Relaxed structures from a DFT study of a Ga vacancy near the interface of SiO2 on the polar faces of Al0.25Ga0.75N

They can include metastable forms and reference structures, such as a clean host or a free molecule. Learned potentials proposed many of the starting structures, and made any amorphous part.

A periodic cell (Al20Ga58H6N75O73Si33, charge +3), relaxed in r2SCAN:
265
Lattice="11.4786 0 0 -0.4415 11.4701 0 0.8757 -0.6175 24.9292" pbc="T T T"
N 8.527 7.13 0.482
N 2.345 8.824 0.456
N 4.605 11.048 0.578
N 9.435 4.152 0.683
N 3.328 5.724 0.737
N 0.193 6.435 0.695
N 5.433 7.923 0.671
N 1.073 3.408 0.842
N 6.258 4.907 0.763
N 10.815 9.525 0.813
N 1.898 0.424 0.855
N 10.417 1.175 0.918
N 7.245 1.938 0.864
N 4.155 2.701 0.954
N 7.799 10.297 0.963
Ga 6.764 0.128 1.227
Ga 10.325 7.686 1.214
Ga 7.234 8.417 1.241
Ga 4.121 9.283 1.215
Al 1.103 10.062 1.241
Ga 3.749 0.858 1.285
Ga 11.184 4.7 1.327
Ga 8.058 5.382 1.26
Ga 1.943 7.027 1.26
Al 9.593 10.871 1.292
Al 0.636 1.679 1.438
Ga 9.042 2.404 1.393
Ga 2.816 3.988 1.425
Al 5.043 6.184 1.393
Ga 5.921 3.193 1.503
N 8.061 5.444 3.241
N 10.317 7.721 3.187
N 7.211 8.458 3.232
N 1.153 9.989 3.18
N 9.539 10.81 3.242
N 6.792 0.102 3.288
N 3.751 0.867 3.282
N 0.663 1.662 3.313
N 8.996 2.405 3.346
N 11.195 4.693 3.283
N 5.055 6.271 3.33
N 2.007 7.019 3.262
N 4.168 9.223 3.269
Ga 7.73 10.276 3.309
N 5.93 3.221 3.427
N 2.844 4.021 3.371
Ga 1.971 0.333 3.846
Ga 10.839 9.481 3.797
Ga 10.359 1.141 3.868
Ga 7.235 1.889 3.933
Ga 4.14 2.669 3.935
Ga 1.062 3.457 3.931
Ga 9.417 4.219 3.92
Al 6.356 4.996 3.924
Al 3.301 5.773 3.916
Ga 0.197 6.482 3.866
Ga 8.578 7.208 3.928
Al 5.516 8.031 3.897
Al 2.419 8.758 3.863
Ga 4.587 11.031 3.886
N 1.916 0.339 5.811
N 10.315 1.11 5.825
N 6.344 5.005 5.832
N 3.293 5.795 5.831
N 0.238 6.444 5.849
N 8.624 7.185 5.805
N 2.435 8.735 5.806
N 10.835 9.478 5.769
N 7.191 1.847 5.886
N 4.122 2.669 5.889
N 1.016 3.46 5.872
N 9.456 4.181 5.874
N 4.547 11.03 5.88
N 5.548 8.13 6.014
Ga 8.983 2.404 6.449
Al 11.189 4.705 6.439
Al 1.949 6.98 6.426
Ga 10.295 7.705 6.421
Ga 3.626 0.894 6.481
Ga 0.641 1.665 6.462
Ga 5.888 3.249 6.492
Ga 2.794 3.991 6.46
Ga 8.119 5.514 6.481
Al 4.069 9.321 6.518
Ga 1.109 10.018 6.457
Ga 9.798 10.839 6.497
Al 6.471 0.334 6.59
Ga 5.047 6.231 6.584
N 6.607 8.818 6.721
N 6.696 8.694 7.985
N 11.17 4.666 8.333
N 1.929 6.965 8.327
N 9.406 10.747 8.326
N 6.694 0.146 8.388
N 3.634 0.902 8.432
N 0.616 1.57 8.404
N 8.951 2.366 8.366
N 5.847 3.241 8.446
N 2.787 3.92 8.397
N 10.291 7.772 8.396
N 4.065 9.267 8.407
N 1.018 10.101 8.424
N 8.017 5.432 8.462
N 5.026 6.223 8.55
Ga 0.157 6.443 8.948
Ga 7.619 10.332 8.9
Ga 10.287 1.113 8.989
Al 4.092 2.686 8.965
Ga 1.013 3.386 9.047
Ga 9.425 4.126 9.02
Ga 2.288 8.753 8.987
Al 1.925 0.374 9.076
Ga 7.188 1.956 9.06
Ga 3.224 5.666 9.086
Ga 10.76 9.519 9.124
Ga 4.472 11.058 9.092
Al 6.303 4.949 9.178
Ga 8.746 7.015 9.179
Al 5.227 7.979 9.165
N 4.064 2.73 10.793
N 7.648 10.251 10.8
N 10.264 1.089 10.873
N 9.407 4.089 10.928
N 11.595 6.49 10.867
N 2.307 8.673 10.911
N 1.974 0.391 11.01
N 7.229 1.91 10.984
N 0.958 3.298 10.984
N 8.503 7.235 11.023
N 4.488 11.028 11.039
N 6.294 4.921 11.121
N 3.158 5.715 11.058
N 5.297 8.08 11.108
N 10.793 9.578 11.093
Al 1.827 6.94 11.297
Ga 6.764 0.095 11.489
Ga 11.17 4.663 11.542
Ga 3.781 1.023 11.587
Al 0.523 1.527 11.57
Al 8.998 2.353 11.572
Ga 5.788 3.072 11.622
Ga 7.167 8.533 11.639
Ga 9.382 10.813 11.571
Ga 2.712 3.873 11.688
Ga 8.126 5.372 11.697
Al 3.892 9.348 11.703
Ga 1.151 10.073 11.658
Ga 4.939 6.199 11.827
Ga 10.314 7.743 11.778
O 5.035 1.951 13.04
O 2.624 9.807 13.125
O 6.95 -0.106 13.24
O 11.697 0.906 13.168
O 9.305 2.109 13.248
H 2.757 3.72 13.199
O 11.427 5.185 13.253
H 10.47 7.86 13.292
O 8.744 5.307 13.364
O 7.538 8.893 13.383
O 4.987 6.053 13.633
O 9.076 11.008 13.678
Si 10.291 1.061 13.968
Si 7.489 10.371 14.019
Si 10.125 5.255 14.204
O 3.236 7.707 14.536
Si 5.201 2.274 14.663
O 6.384 3.415 14.727
Si 2.984 9.293 14.699
O 4.396 10.035 14.876
Si 4.107 6.378 14.958
O 3.736 2.725 15.163
O 10.169 3.972 15.167
O 2.978 5.233 15.212
O 10.133 6.553 15.194
O 5.635 1.003 15.539
O 10.62 1.437 15.494
O 6.913 10.44 15.528
O 1.152 3.218 15.661
Si 2.676 3.757 15.828
O 7.762 5.612 15.848
Si 5.369 10.901 15.848
O 1.902 9.559 15.855
Si 11.067 2.943 16.005
Si 7.112 4.105 16.032
O 4.999 6.638 16.318
Si 8.955 6.683 16.287
O 8.655 8.283 16.5
O 8.119 3.042 16.714
O 10.931 9.673 16.654
O 5.887 4.317 17.074
Si 0.968 9.408 17.199
O 4.868 10.562 17.331
O 2.939 3.817 17.394
Si 9.479 9.408 17.353
O 10.605 3.084 17.556
Si 5.558 5.801 17.641
O 8.607 10.754 17.613
O 9.454 6.191 17.744
O 1.081 7.941 17.92
Si 9.046 2.991 18.059
O 1.426 10.543 18.281
O 6.899 6.302 18.455
O 4.366 5.662 18.71
O 8.864 1.609 18.848
Si 3.113 4.63 18.759
Si 5.361 -0.444 18.886
Si 8.463 0.059 18.938
Si 8.401 5.796 18.915
O 9.88 8.935 18.858
O 1.808 5.552 19.015
O 6.889 -0.055 19.135
O 4.472 0.901 19.099
O 8.548 4.183 19.054
Si 1.374 7.083 19.292
Si 1.684 -0.358 19.806
O 3.401 3.448 19.81
O 4.45 9.743 19.78
O 2.099 1.193 20.002
O 2.596 7.829 20.044
Si 3.587 1.869 20.074
Si 9.937 9.865 20.196
O 11.195 10.869 20.25
O 8.873 6.515 20.282
O 11.555 6.944 20.274
O 8.649 10.822 20.259
Si 3.278 9.127 20.714
O 2.163 10.291 20.855
Si 10.156 7.156 21.037
O 9.971 8.743 21.35
O 4.368 1.908 21.494
O 5.85 -0.227 22.051
O 3.692 8.692 22.243
O 10.112 6.469 22.545
Si 5.285 1.178 22.573
O 6.195 8.62 23.132
O 5.376 4.191 23.241
O 1.605 7.301 23.241
O 11.508 4.27 23.277
O 6.476 1.946 23.383
O 10.184 1.916 23.381
O 8.812 4.149 23.412
O 2.776 4.665 23.376
O 7.403 6.234 23.386
O 1.573 0.857 23.463
O 4.675 6.612 23.535
Si 2.752 8.366 23.535
Ga 5.99 10.346 23.476
O 4.173 0.631 23.721
Ga 7.044 3.731 23.715
Ga 1.222 5.564 23.655
Si 8.973 6.684 23.664
O 8.742 8.292 23.671
O 2.035 9.839 23.711
O 7.737 10.875 23.72
Si 10.235 3.467 23.79
Si 6.157 7.22 23.809
O 10.339 10.347 23.791
Ga 11.309 0.623 23.85
Si 4.224 5.069 23.852
Si 2.749 -0.064 24.009
Si 8.86 9.818 24.071
H 1.99 2.798 24.745
H 11.675 8.957 24.717
H 8.079 1.332 24.767
H 5.132 2.134 24.868

A periodic cell (Al20Ga58H6N75O73Si33, charge +3), relaxed in r2SCAN:
265
Lattice="11.4786 0 0 -0.4415 11.4701 0 0.8757 -0.6175 24.9292" pbc="T T T"
N 2.317 8.816 0.441
N 8.505 7.12 0.476
N 5.408 7.909 0.647
N 4.587 11.039 0.555
N 9.414 4.144 0.682
N 6.243 4.89 0.745
N 3.299 5.711 0.712
N 0.169 6.429 0.692
N 1.049 3.396 0.837
N 10.792 9.514 0.818
N 1.878 0.411 0.852
N 10.397 1.164 0.922
N 7.231 1.927 0.858
N 4.136 2.687 0.945
N 7.778 10.283 0.958
Ga 6.744 0.117 1.212
Ga 1.924 7.018 1.25
Ga 10.299 7.676 1.218
Ga 7.202 8.4 1.233
Ga 4.097 9.274 1.198
Al 1.08 10.051 1.243
Ga 3.733 0.844 1.276
Ga 11.164 4.692 1.323
Ga 8.037 5.375 1.256
Al 9.569 10.861 1.294
Al 0.618 1.667 1.438
Ga 9.024 2.396 1.394
Ga 2.796 3.976 1.411
Al 5.016 6.164 1.365
Ga 5.902 3.18 1.493
N 8.044 5.444 3.244
N 10.284 7.715 3.201
N 7.168 8.44 3.215
N 4.13 9.222 3.216
N 1.124 9.981 3.182
N 9.508 10.8 3.247
N 6.774 0.096 3.275
N 3.737 0.852 3.276
N 0.644 1.649 3.314
N 11.177 4.688 3.282
N 5.021 6.224 3.275
N 1.984 7.01 3.253
Ga 7.697 10.256 3.29
N 8.982 2.402 3.35
N 5.915 3.204 3.417
N 2.821 3.999 3.356
Ga 1.958 0.322 3.841
Ga 10.814 9.478 3.8
Ga 10.34 1.132 3.867
Ga 7.219 1.877 3.926
Ga 4.124 2.654 3.923
Ga 1.044 3.447 3.924
Ga 9.4 4.218 3.917
Al 6.33 4.984 3.905
Al 3.28 5.753 3.897
Ga 0.177 6.479 3.86
Ga 8.529 7.219 3.925
Al 5.449 7.99 3.894
Al 2.403 8.753 3.859
Ga 4.575 11.008 3.871
N 1.915 0.337 5.811
N 10.312 1.118 5.832
N 6.336 4.992 5.816
N 3.251 5.755 5.812
N 0.217 6.451 5.85
N 8.603 7.196 5.828
N 5.35 8.03 5.784
N 2.414 8.745 5.806
N 10.815 9.487 5.781
N 7.195 1.854 5.888
N 4.117 2.651 5.884
N 1.003 3.456 5.869
N 9.449 4.196 5.878
N 4.569 11.015 5.875
Ga 8.982 2.415 6.449
Ga 2.788 3.98 6.444
Al 11.187 4.709 6.437
Al 1.948 6.981 6.404
Ga 10.298 7.715 6.433
Ga 3.637 0.87 6.471
Ga 0.648 1.667 6.455
Ga 5.876 3.255 6.475
Ga 8.093 5.503 6.482
Ga 5.035 6.285 6.484
Al 4.144 9.248 6.453
Ga 1.115 10.016 6.451
Ga 9.804 10.857 6.511
Al 6.464 0.356 6.592
N 7.091 8.724 6.998
N 6.974 8.511 8.145
N 11.188 4.678 8.335
N 1.947 6.974 8.316
N 6.732 0.141 8.392
N 3.671 0.892 8.432
N 0.655 1.587 8.405
N 8.973 2.378 8.373
N 5.861 3.25 8.439
N 2.81 3.923 8.389
N 10.304 7.789 8.409
N 4.154 9.251 8.389
N 1.052 10.107 8.429
N 9.462 10.781 8.358
N 8.034 5.447 8.469
N 5.058 6.253 8.514
Ga 0.173 6.458 8.943
Ga 10.342 1.16 9.004
Al 4.11 2.687 8.956
Ga 1.039 3.406 9.046
Ga 9.44 4.149 9.02
Ga 3.255 5.677 9.047
Ga 2.342 8.764 8.954
Al 1.956 0.38 9.076
Ga 7.204 1.995 9.066
Ga 10.802 9.526 9.143
Ga 7.727 10.557 9.053
Ga 4.503 11.042 9.092
Al 6.313 4.969 9.158
Ga 8.744 7.048 9.188
Al 5.214 7.96 9.232
N 4.085 2.739 10.786
N 10.291 1.111 10.888
N 9.427 4.106 10.929
N 0.145 6.506 10.868
N 2.35 8.691 10.888
N 7.686 10.296 10.891
N 1.996 0.404 11.015
N 7.248 1.928 10.992
N 0.981 3.314 10.986
N 3.191 5.73 11.031
N 8.527 7.252 11.043
N 4.517 11.037 11.049
N 6.31 4.937 11.111
N 5.326 8.09 11.144
N 10.825 9.591 11.115
Al 1.863 6.957 11.261
Ga 6.765 0.136 11.548
Ga 11.193 4.68 11.542
Ga 3.8 1.036 11.583
Al 0.551 1.546 11.582
Al 9.021 2.374 11.582
Ga 5.801 3.094 11.62
Ga 9.444 10.84 11.64
Ga 2.737 3.894 11.673
Ga 8.143 5.385 11.697
Ga 7.198 8.541 11.674
Al 3.914 9.36 11.719
Ga 1.187 10.079 11.653
Ga 4.957 6.197 11.838
Ga 10.345 7.748 11.791
O 5.051 1.956 13.037
O 2.635 9.807 13.122
O 11.706 0.914 13.176
H 2.796 3.767 13.187
O 6.969 -0.068 13.291
O 9.317 2.117 13.259
O 11.417 5.189 13.258
H 10.487 7.865 13.306
O 8.733 5.292 13.373
O 7.541 8.914 13.417
O 4.998 6.042 13.642
O 9.095 11.021 13.712
Si 10.307 1.08 13.989
Si 7.5 10.391 14.057
Si 10.117 5.256 14.209
O 3.257 7.713 14.528
Si 5.202 2.281 14.665
O 6.388 3.417 14.733
Si 2.993 9.294 14.701
O 4.402 10.046 14.873
Si 4.116 6.38 14.964
O 3.733 2.738 15.146
O 10.17 3.981 15.182
O 2.979 5.245 15.22
O 10.123 6.56 15.191
O 10.636 1.452 15.512
O 5.622 1.012 15.551
O 6.911 10.453 15.561
O 1.155 3.236 15.675
Si 2.683 3.767 15.832
O 7.76 5.617 15.853
O 1.906 9.554 15.852
Si 5.362 10.911 15.861
Si 11.073 2.961 16.026
Si 7.114 4.109 16.04
O 5.004 6.644 16.324
Si 8.951 6.687 16.291
O 8.652 8.289 16.505
O 10.934 9.668 16.648
O 8.122 3.046 16.722
O 5.888 4.321 17.08
Si 0.97 9.404 17.197
O 4.844 10.564 17.335
O 2.96 3.816 17.395
Si 9.485 9.41 17.356
O 10.605 3.095 17.574
Si 5.561 5.805 17.648
O 8.623 10.763 17.614
O 9.454 6.192 17.746
O 1.081 7.938 17.917
Si 9.044 2.996 18.072
O 1.426 10.543 18.275
O 6.901 6.309 18.459
O 4.369 5.667 18.716
Si 3.118 4.632 18.762
Si 5.357 -0.446 18.893
Si 8.466 0.059 18.94
O 8.861 1.611 18.856
Si 8.402 5.802 18.92
O 9.884 8.934 18.859
O 1.81 5.551 19.006
O 6.89 -0.065 19.12
O 4.476 0.903 19.108
O 8.544 4.189 19.063
Si 1.373 7.081 19.291
Si 1.681 -0.354 19.799
O 3.401 3.45 19.813
O 4.448 9.74 19.785
O 2.095 1.197 19.989
O 2.592 7.83 20.043
Si 3.582 1.871 20.077
Si 9.938 9.865 20.197
O 11.19 10.876 20.24
O 8.872 6.525 20.284
O 11.554 6.936 20.271
O 8.646 10.816 20.26
Si 3.271 9.127 20.718
O 2.158 10.295 20.848
Si 10.159 7.156 21.041
O 9.984 8.744 21.351
O 4.349 1.906 21.502
O 5.835 -0.233 22.041
O 3.671 8.694 22.249
O 10.108 6.462 22.545
Si 5.268 1.167 22.574
O 6.185 8.608 23.105
O 5.357 4.178 23.228
O 1.577 7.295 23.229
O 11.492 4.255 23.278
O 2.752 4.663 23.348
O 6.459 1.934 23.383
O 10.163 1.904 23.383
O 8.796 4.139 23.398
O 7.39 6.224 23.369
O 1.553 0.854 23.464
O 4.659 6.6 23.512
Si 2.72 8.362 23.533
Ga 5.974 10.332 23.463
Ga 1.2 5.558 23.649
O 4.152 0.614 23.714
Ga 7.028 3.722 23.706
Si 8.958 6.674 23.657
O 8.73 8.282 23.659
O 1.997 9.833 23.7
O 7.722 10.862 23.711
Si 10.215 3.456 23.788
Si 4.202 5.06 23.83
Si 6.14 7.209 23.789
O 10.323 10.338 23.793
Ga 11.29 0.613 23.854
Si 2.726 -0.074 24.006
Si 8.844 9.806 24.067
H 1.959 2.782 24.74
H 11.651 8.945 24.722
H 8.071 1.324 24.76
H 5.118 2.12 24.859

A periodic cell (Al20Ga58H6N75O73Si33, charge +2, net moment 1 μB), relaxed in r2SCAN:
265
Lattice="11.4786 0 0 -0.4415 11.4701 0 0.8757 -0.6175 24.9292" pbc="T T T"
N 2.311 8.811 0.444
N 8.506 7.137 0.49
N 4.646 11.039 0.6
N 9.42 4.114 0.691
N 6.248 4.854 0.748
N 3.305 5.686 0.714
N 0.178 6.416 0.702
N 5.431 7.9 0.688
N 1.048 3.363 0.846
N 1.898 0.389 0.872
N 7.232 1.855 0.899
N 10.761 9.54 0.866
N 7.792 10.286 0.87
N 10.382 1.091 0.95
N 4.145 2.666 0.956
Ga 8.038 5.358 1.201
Ga 10.313 7.683 1.182
Ga 4.104 9.276 1.207
Ga 3.76 0.818 1.304
Ga 11.173 4.668 1.319
Ga 1.943 7.009 1.251
Ga 7.219 8.48 1.282
Al 1.07 10.041 1.267
Ga 6.805 0.035 1.385
Al 0.607 1.625 1.449
Ga 9.023 2.353 1.401
Ga 2.8 3.948 1.417
Al 5.027 6.141 1.366
Ga 5.919 3.133 1.501
Al 9.484 10.821 1.461
N 8.054 5.406 3.242
N 10.306 7.701 3.215
N 4.121 9.213 3.205
N 1.115 9.967 3.2
N 3.748 0.833 3.292
N 0.637 1.621 3.322
N 11.19 4.668 3.277
N 5.022 6.182 3.261
N 1.996 6.998 3.254
N 7.179 8.427 3.284
N 6.813 0.024 3.371
N 8.985 2.377 3.357
N 5.93 3.173 3.424
N 2.823 3.976 3.359
N 9.431 10.758 3.356
Ga 8.546 7.175 3.73
Ga 0.205 6.452 3.841
Ga 10.81 9.493 3.844
Ga 1.968 0.313 3.865
Ga 10.338 1.104 3.914
Ga 4.133 2.633 3.937
Ga 1.052 3.413 3.933
Ga 9.423 4.174 3.897
Al 6.321 4.954 3.898
Al 3.285 5.729 3.904
Al 5.41 7.953 3.897
Al 2.407 8.747 3.878
Ga 4.579 10.988 3.926
Ga 7.225 1.838 3.971
Ga 7.669 10.178 3.966
N 5.291 8.005 5.722
N 1.941 0.344 5.822
N 6.347 4.984 5.805
N 3.245 5.735 5.814
N 0.217 6.438 5.829
N 2.389 8.755 5.817
N 10.777 9.507 5.804
N 10.326 1.112 5.861
N 7.208 1.806 5.917
N 4.127 2.646 5.887
N 1.005 3.44 5.872
N 9.468 4.202 5.856
N 4.599 11.004 5.906
N 7.626 10.174 6.069
Ga 2.795 3.961 6.445
Al 11.209 4.694 6.443
Al 1.973 6.99 6.406
Ga 10.416 7.745 6.441
Al 4.164 9.233 6.437
Al 6.716 0.093 6.542
Ga 3.702 0.842 6.483
Ga 0.639 1.634 6.471
Ga 8.987 2.379 6.46
Ga 5.899 3.179 6.482
Ga 8.081 5.359 6.5
Ga 5.042 6.316 6.468
Ga 1.086 10.042 6.455
Ga 9.53 10.811 6.487
N 7.626 8.877 6.695
N 7.512 8.813 7.964
N 11.197 4.7 8.327
N 1.946 6.993 8.314
N 6.729 0.191 8.416
N 3.676 0.915 8.441
N 0.672 1.619 8.417
N 8.98 2.427 8.377
N 5.867 3.282 8.437
N 2.818 3.942 8.388
N 8.036 5.494 8.421
N 10.314 7.807 8.365
N 4.182 9.268 8.387
N 1.07 10.135 8.426
N 9.505 10.854 8.398
N 5.07 6.291 8.509
Al 4.121 2.704 8.949
Ga 0.151 6.482 8.939
Ga 2.345 8.795 8.936
Ga 10.349 1.184 8.998
Ga 7.202 1.989 9.046
Ga 1.048 3.423 9.045
Ga 9.444 4.198 9.014
Ga 3.252 5.69 9.036
Ga 8.571 7.261 8.995
Ga 7.708 10.5 8.992
Al 1.968 0.41 9.072
Al 6.312 4.994 9.14
Ga 10.797 9.59 9.102
Ga 4.541 11.085 9.072
Al 5.114 7.962 9.291
N 4.087 2.771 10.782
N 10.296 1.163 10.89
N 9.428 4.151 10.916
N 0.139 6.54 10.855
N 8.487 7.31 10.919
N 2.352 8.723 10.875
N 7.683 10.332 10.875
N 1.993 0.434 11.017
N 7.25 1.964 10.986
N 0.986 3.351 10.986
N 3.192 5.763 11.021
N 4.517 11.063 11.046
N 6.312 4.973 11.091
N 10.821 9.621 11.085
Al 1.859 6.991 11.236
N 5.307 8.115 11.167
Ga 6.779 0.16 11.523
Ga 11.194 4.716 11.53
Ga 3.805 1.06 11.566
Al 0.549 1.58 11.581
Al 9.017 2.414 11.568
Ga 5.812 3.119 11.602
Ga 8.155 5.461 11.631
Ga 7.203 8.59 11.647
Ga 1.172 10.104 11.621
Ga 9.427 10.877 11.579
Ga 2.742 3.923 11.667
Ga 10.296 7.783 11.707
Al 3.905 9.403 11.723
Ga 4.96 6.215 11.841
O 5.04 1.981 13.029
O 2.633 9.811 13.126
O 11.705 0.968 13.183
H 2.806 3.823 13.183
H 10.367 7.86 13.23
O 6.95 -0.039 13.279
O 9.302 2.161 13.25
O 11.419 5.214 13.25
O 8.732 5.37 13.325
O 7.524 8.94 13.405
O 4.989 6.037 13.645
O 9.084 11.057 13.699
Si 10.29 1.113 13.968
Si 7.494 10.423 14.031
Si 10.104 5.298 14.179
O 3.259 7.717 14.536
Si 5.188 2.29 14.651
O 6.375 3.425 14.729
Si 2.992 9.299 14.696
O 4.398 10.05 14.882
Si 4.115 6.385 14.966
O 3.718 2.746 15.14
O 10.145 4.022 15.16
O 2.976 5.257 15.242
O 10.114 6.588 15.182
O 5.601 1.023 15.549
O 10.607 1.486 15.498
O 6.915 10.48 15.545
O 1.135 3.267 15.66
Si 2.669 3.773 15.828
O 7.754 5.618 15.842
O 1.903 9.548 15.851
Si 5.366 10.923 15.852
Si 11.047 2.994 15.998
Si 7.107 4.11 16.029
O 5.007 6.649 16.326
Si 8.942 6.692 16.282
O 8.636 8.289 16.509
O 10.93 9.661 16.647
O 8.111 3.043 16.71
O 5.887 4.322 17.078
Si 0.966 9.391 17.192
O 4.87 10.565 17.334
O 2.943 3.796 17.395
Si 9.477 9.408 17.351
O 10.592 3.122 17.554
Si 5.558 5.805 17.645
O 8.618 10.762 17.612
O 9.444 6.188 17.736
O 1.072 7.923 17.912
Si 9.036 2.996 18.056
O 1.432 10.525 18.272
O 6.895 6.309 18.459
O 4.364 5.655 18.71
O 8.864 1.61 18.842
Si 3.117 4.614 18.759
Si 5.368 -0.46 18.895
Si 8.471 0.057 18.94
Si 8.396 5.797 18.912
O 9.879 8.928 18.851
O 1.811 5.535 19.008
O 6.897 -0.07 19.14
O 4.48 0.887 19.105
O 8.528 4.183 19.051
Si 1.371 7.066 19.286
Si 1.689 -0.37 19.795
O 3.413 3.434 19.811
O 4.453 9.723 19.781
O 2.099 1.183 19.982
O 2.589 7.823 20.029
Si 3.588 1.852 20.077
Si 9.943 9.852 20.195
O 11.2 10.856 20.233
O 8.873 6.506 20.28
O 11.554 6.909 20.269
O 8.661 10.816 20.256
Si 3.276 9.111 20.719
O 2.171 10.286 20.845
Si 10.16 7.132 21.043
O 9.991 8.72 21.333
O 4.353 1.875 21.502
O 5.816 -0.279 22.075
O 3.658 8.654 22.245
O 10.102 6.44 22.548
Si 5.263 1.132 22.582
O 5.365 4.153 23.23
O 1.563 7.288 23.245
O 6.162 8.619 23.171
O 11.495 4.245 23.293
O 2.767 4.666 23.338
O 6.46 1.899 23.382
O 10.204 1.872 23.4
O 8.798 4.084 23.407
O 7.403 6.219 23.395
O 1.561 0.859 23.521
O 4.689 6.582 23.537
Si 2.71 8.357 23.54
Ga 6.044 10.36 23.517
O 8.232 -0.584 23.59
O 8.734 8.292 23.608
O 4.152 0.612 23.733
Ga 7.031 3.674 23.71
Ga 1.209 5.545 23.654
Si 8.961 6.703 23.663
O 2 9.832 23.696
O 10.364 10.299 23.651
Si 10.227 3.421 23.793
Si 4.218 5.044 23.835
Si 6.159 7.21 23.83
Ga 11.296 0.549 23.878
Si 2.735 -0.084 24.034
Si 8.882 9.823 24.014
H 1.956 2.73 24.749
H 8.062 1.191 24.802
H 11.57 9.043 24.775
H 5.121 2.089 24.871
